First-principles data

tetragonal Zr3Ru2Cu (space group P4/mmm); DFT (r2SCAN); states at the Fermi level per eV per atom of its element (Zr 4d) 0.65; states at the Fermi level per eV per atom of its element (Ru 4d) 0.25; states at the Fermi level per eV per atom of its element (Cu 3d) 0.19
orthorhombic Pd4CuAl (space group Cmmm); DFT (r2SCAN); states at the Fermi level per eV per atom of its element (Pd 4d) 0.25; states at the Fermi level per eV per atom of its element (Cu 3d) 0.15; states at the Fermi level per eV per atom of its element (Al 3p) 0.24
orthorhombic Ca3Ni6P5 (space group Pmmn); DFT (r2SCAN); states at the Fermi level per eV per atom of its element (Ca 3d) 0.32; states at the Fermi level per eV per atom of its element (Ni 3d) 0.76; states at the Fermi level per eV per atom of its element (P 3p) 0.48
TiPd6Pt (space group P4/mmm); DFT (r2SCAN); states at the Fermi level per eV per atom of its element (Ti 3d) 0.67; states at the Fermi level per eV per atom of its element (Pd 4d) 0.80; states at the Fermi level per eV per atom of its element (Pt 5d) 1.31
monoclinic Y3Cu4Zn2 (space group C2/m); DFT (r2SCAN); states at the Fermi level per eV per atom of its element (Y 4d) 1.12; states at the Fermi level per eV per atom of its element (Cu 3d) 0.092; states at the Fermi level per eV per atom of its element (Zn 3d) 0.010
orthorhombic Y6Ru2In (space group Immm); DFT (r2SCAN); states at the Fermi level per eV per atom of its element (Y 4d) 0.86; states at the Fermi level per eV per atom of its element (Ru 4d) 0.53; states at the Fermi level per eV per atom of its element (In 5s) 0.037; states at the Fermi level per eV per atom of its element (In 5p) 0.39
Sr4PtAg (space group P4/mmm); DFT (r2SCAN); states at the Fermi level per eV per atom of its element (Sr 4d) 0.57; states at the Fermi level per eV per atom of its element (Pt 5d) 0.063; states at the Fermi level per eV per atom of its element (Ag 4d) 0.018
orthorhombic Ta3Ir4Ga (space group Pmmm); DFT (r2SCAN); states at the Fermi level per eV per atom of its element (Ta 5d) 0.89; states at the Fermi level per eV per atom of its element (Ir 5d) 0.38; states at the Fermi level per eV per atom of its element (Ga 4s) 0.022; states at the Fermi level per eV per atom of its element (Ga 4p) 0.19
orthorhombic NbV5Fe6 (space group Cmmm); DFT (r2SCAN); states at the Fermi level per eV per atom of its element (Nb 4d) 1.06; states at the Fermi level per eV per atom of its element (V 3d) 0.88; states at the Fermi level per eV per atom of its element (Fe 3d) 0.49
cubic antiperovskite Mn3AgN; DFT (r2SCAN); states at the Fermi level per eV per atom of its element (Mn 3d) 0.30; states at the Fermi level per eV per atom of its element (Ag 4d) 0.041; states at the Fermi level per eV per atom of its element (N 2p) 0.097
triclinic Zr6Pd5Cu (space group P-1); DFT (r2SCAN); states at the Fermi level per eV per atom of its element (Zr 4d) 1.09; states at the Fermi level per eV per atom of its element (Pd 4d) 0.22; states at the Fermi level per eV per atom of its element (Cu 3d) 0.14
rhombohedral La3Pt8Al (space group R3m); DFT (r2SCAN); states at the Fermi level per eV per atom of its element (La 5d) 0.62; states at the Fermi level per eV per atom of its element (La 4f) 0.087; states at the Fermi level per eV per atom of its element (Pt 5d) 0.34; states at the Fermi level per eV per atom of its element (Al 3p) 0.83
tetragonal Pt2AgAu9 (space group P4/mmm); DFT (r2SCAN); states at the Fermi level per eV per atom of its element (Pt 5d) 0.32; states at the Fermi level per eV per atom of its element (Ag 4d) 0.033; states at the Fermi level per eV per atom of its element (Au 5d) 0.15
monoclinic Mg3Rh4B2 (space group P2/m); DFT (r2SCAN); states at the Fermi level per eV per atom of its element (Rh 4d) 0.41; states at the Fermi level per eV per atom of its element (B 2p) 0.17
cubic CaCo4Sb12 (space group Im-3); DFT (r2SCAN); states at the Fermi level per eV per atom of its element (Ca 3d) 0.22; states at the Fermi level per eV per atom of its element (Co 3d) 0.60; states at the Fermi level per eV per atom of its element (Sb 5s) 0.075; states at the Fermi level per eV per atom of its element (Sb 5p) 0.22
cubic MgRhPdGe (space group F-43m); DFT (r2SCAN); states at the Fermi level per eV per atom of its element (Rh 4d) 1.09; states at the Fermi level per eV per atom of its element (Pd 4d) 0.43; states at the Fermi level per eV per atom of its element (Ge 4s) 0.089; states at the Fermi level per eV per atom of its element (Ge 4p) 0.63